Calculated properties

According to PBEsol, Y2PtIn [P4/mmm, tetragonal] has an elastic Debye temperature of 222.2 K. At the HSE06 level, a neutral vacant O site in Ba4PtO6 [R-3c, rhombohedral] (44-atom simulation cell) shows a largest shift of a host atom of 0.605 Å. At the r2SCAN level, a neutral Ir-on-Pt antisite (site 2 of 2) in La8IrPt5 [I-4, tetragonal] (28-atom simulation cell) shows a density of states within about 0.4 eV of the Fermi level of 0.809 states/eV per atom. At the PET-OMat-S (machine-learned potential) level, Ag substituting for In (next to 4 Au and 2 Ni) in NiAu5In4 [P-1] (1 in 12) shows a substitution energy of 0.78 eV.